First-principles data

When Pt4SeS3 (P-42m) is calculated with r²SCAN, the bulk elastic modulus is 136 GPa.
We ran r2SCAN+rVV10 on Na3V5O14 (sodium vanadium oxide) (#2) and found that its bulk elastic modulus is 38 GPa.
When Co17Al15 intermetallic (#123) is calculated with r²SCAN, the bulk elastic modulus is 184 GPa.
When Y4ZrIr2Si (I4/mcm) is calculated with PBEsol, the bulk elastic modulus is 87 GPa.